DFT results

## cubic nickel silicide (NiSi2) in Fm-3m, W_Si defect
RPBE results
remark: not checked against measurements; the real crystal may never be dilute in its defects; only metastable, as the same atoms are lower as a pair
ΔE_f relative to the most stable W site (Ni-rich limit set by E_f = 0 for a native defect): 0.74 eV